DFT results

- NaCuC₂ in P4/mmm: PBEsol Voigt–Reuss–Hill shear modulus 23.01 GPa, Hill Young's modulus EH 59.23 GPa, C11 42.16 GPa, C12 14.38 GPa, C13 3.13 GPa
- SrTcO₃ in C2/m: MACE-MPA-0 (machine-learned potential) Voigt–Reuss–Hill shear modulus 34.57 GPa, Hill Young's modulus EH 89.78 GPa, Poisson's ratio νH in the Hill approximation 0.299, longitudinal acoustic velocity (polycrystalline average) 4.950 km s⁻¹, transverse elastic wave velocity in the polycrystal 2.652 km s⁻¹, Debye characteristic temperature from elastic data 351.6 K
- MnPt₄Ni₅ in P4/m: SevenNet-l3i5 (machine-learned potential) Voigt–Reuss–Hill shear modulus 65.24 GPa, Hill Young's modulus EH 171.3 GPa, C11 224.8 GPa, C12 98.33 GPa, C13 131.4 GPa, C33 202.6 GPa
- Ba₃ZrFe₂O₉ in P3̄m1: PBEsol Voigt–Reuss–Hill shear modulus 90.74 GPa, Hill Young's modulus EH 228.0 GPa, C11 283.4 GPa, C12 96.05 GPa, C13 86.53 GPa, C33 297.8 GPa
- V2MoPd in P4/mmm: PET-OMAD-S (machine-learned potential) Voigt–Reuss–Hill shear modulus 72.36 GPa, Hill Young's modulus EH 194.3 GPa, C11 303.1 GPa, C12 173.9 GPa, C13 145.4 GPa, C33 312.7 GPa
- Ti₃PdPt₂Ge₂Si in Amm2: PET-OMat-S (machine-learned potential) Voigt–Reuss–Hill shear modulus 61.81 GPa, Hill Young's modulus EH 164.7 GPa, maximum zone-centre phonon frequency ω_max of the modelled cell 350.0 1/cm, alloy formation enthalpy from the P6̄2m parent compounds Ti₃Pd₃Ge₂Si and Ti₃Pt₃Ge₂Si -4.176 meV per atom, Poisson's ratio νH in the Hill approximation 0.332, longitudinal acoustic velocity (polycrystalline average) 5.052 km s⁻¹
- Zn₂PBr in I4̄2d: AM05 Voigt–Reuss–Hill shear modulus 17.81 GPa, Hill Young's modulus EH 47.34 GPa, C11 57.93 GPa, C12 38.93 GPa, C13 38.50 GPa, C33 69.74 GPa
- Mg₄Hf₃ZrCu₃AgIn₄ in R3m: PET-OMAD-S (machine-learned potential) Voigt–Reuss–Hill shear modulus 27.21 GPa, Hill Young's modulus EH 73.99 GPa, maximum zone-centre phonon frequency ω_max of the modelled cell 260.4 1/cm, alloy formation enthalpy from the P4̄3m parent compounds Mg₄Hf₄Cu₃AgIn₄ and Mg₄Zr₄Cu₃AgIn₄ -1.251 meV per atom, Poisson's ratio νH in the Hill approximation 0.360, longitudinal acoustic velocity (polycrystalline average) 3.894 km s⁻¹
- CaAsP in Pm: MACE-MPA-0 (machine-learned potential) Voigt–Reuss–Hill shear modulus 24.68 GPa, Hill Young's modulus EH 63.21 GPa, alloy formation enthalpy from the P21/m parent compounds CaAs₂ and CaP₂ 35.5 meV per atom, Poisson's ratio νH in the Hill approximation 0.281, longitudinal acoustic velocity (polycrystalline average) 4.667 km s⁻¹, transverse elastic wave velocity in the polycrystal 2.576 km s⁻¹
- Sn2Ge4Te5S in Pm: MACE-MPA-0 (machine-learned potential) Voigt–Reuss–Hill shear modulus 8.18 GPa, Hill Young's modulus EH 21.02 GPa, maximum zone-centre phonon frequency ω_max of the modelled cell 243.5 1/cm, alloy formation enthalpy from the P21/m parent compounds SnGe₂Te₃ and SnGe₂S₃ -1.567 meV per atom, Poisson's ratio νH in the Hill approximation 0.284, longitudinal acoustic velocity (polycrystalline average) 2.240 km s⁻¹
- Co₄FeNi₃ in P6̄m2: SevenNet-l3i5 (machine-learned potential) Voigt–Reuss–Hill shear modulus 74.11 GPa, Hill Young's modulus EH 196.5 GPa, C11 289.7 GPa, C12 171.8 GPa, C13 95.96 GPa, C33 388.8 GPa
- TaNb₃Ga₂ in Amm2: PET-OMAD-S (machine-learned potential) Voigt–Reuss–Hill shear modulus 57.06 GPa, Hill Young's modulus EH 152.8 GPa, maximum zone-centre phonon frequency ω_max of the modelled cell 227.2 1/cm, alloy formation enthalpy from the I4/mmm parent compounds Nb₂Ga and Ta₂Ga -2.341 meV per atom, Poisson's ratio νH in the Hill approximation 0.339, longitudinal acoustic velocity (polycrystalline average) 4.874 km s⁻¹